DFT results

| crystal | space group | theory | theoretical band gap [eV] |
|---|---|---|---|
| Pd4SnSb12 | Im-3 | r2SCAN+rVV10 | 0.00 |